DFT results

CH3 on EtCp-precovered Ir(111) (1.9 EtCp/nm²) (1.61 nm² cell) was studied in rev-vdW-DF2, where its nearest surface Ir distance from adsorbate C equals 2.12 Å and its r(C–H) within the adsorbate equals 1.10 Å.